Computed values

rigid-ion Morse (force field) gives tetragonal calcium titanate (+2.4% uniaxial strain along [100], other dimensions held) an energy relative to the unstrained cell of 5.867 meV/atom and a uniaxial stress, positive in tension of 6.783 GPa. WC gives antiperovskite Sr3SnO (space group Pm-3m) (+3% shear strain between [110] and [001]) an energy relative to the unstrained cell of 3.028 meV/atom and a shear stress of 1.228 GPa.